DFT results

Al2MgSi4C6 (space group P-3m1) | r2SCAN | density ρ 3.14 g cm⁻³ | energy relative to competing phases 97 meV/atom | cohesion energy 5.79 eV atom⁻¹